DFT results

DFT-r2SCAN run on La2Au2Zn15 (space group R-3m) finished: La 5d PDOS at EF (states/eV/La atom) = 0.92, La 4f PDOS at EF (states/eV/La atom) = 0.10, Au 5d PDOS at EF (states/eV/Au atom) = 0.057, Zn 3d PDOS at EF (states/eV/Zn atom) = 0.007
DFT-r2SCAN run on Mg6Ag10Ga (space group P-31m, #162) finished: CIELAB lightness L* = 89, CIE 1976 a* coordinate = 2, b* value = -2, chroma C* = 3
r2SCAN+rVV10 run on RaGa2Se4 (space group Cccm, #66) finished: cell volume per atom = 30 Å³ per atom
r2SCAN+rVV10 run on Ga2TeSe2 (space group Cc, #9) finished: main component Vzz of the EFG tensor at Te = -23.7 ×10²¹ V/m², electric field gradient asymmetry η at the tellurium nucleus = 0.41
r2SCAN+rVV10 run on K2Y2NpSe6 (space group C2/m, #12) finished: me* along b = 2.3 m_0, me* along a = 5.7 m_0
DFT-r2SCAN run on Hf4AlP (space group I422) finished: dNN(Al–P) = 2.59 angstrom, dNN(Hf–Al) = 2.81 angstrom
r2SCAN+U+rVV10 run on MnAuI6 (space group C2/m, #12) finished: density of states at the Fermi level with spin-orbit coupling = 0.49 per eV per atom
DFT-r2SCAN run on AgMn2S4 (space group Fd-3m, #227) (remark: metallic, and in good metals electrons carry most of the heat) finished: ratio of bulk to shear moduli (K/G) = 4.24, compressional wave velocity = 4.90 km/s, transverse sound velocity = 2.08 km/s, average acoustic velocity = 2.35 km/s, Debye temperature = 262 K, κL,min = 0.71 W/(m K)
r2SCAN+rVV10 run on diammonium hexachloropalladate (space group P21/c, #14) finished: hull distance = 0.0 meV atom⁻¹, cohesion energy = 3.11 eV per atom, crystallographic density Dx = 2.57 g/cm³; vs experimental value: (NH4)2PdCl6 (Fm-3m): density = 2.418 g/cm³ (298 K)
DFT-r2SCAN run on Sc2CoNiC (space group P4/mmm, #123) finished: E_f = -0.4 eV per atom
r2SCAN shifted to the HSE06 gap run on YHSe (space group P-6m2, #187) finished: calculated absorption onset relative to the band gap = 0.44 eV, absorption threshold for vertical transitions at α = 10 μm⁻¹ = 3.72 eV, 589 nm absorption coefficient due to k-conserving transitions = 0.00 per μm, ideal solar cell efficiency for a 0.5 μm thick absorber with direct absorption only = 6.3 %
DFT-r2SCAN run on BaLaIrO6 (space group P312, #149) finished: calculated fundamental gap including spin–orbit effects = 0.00 eV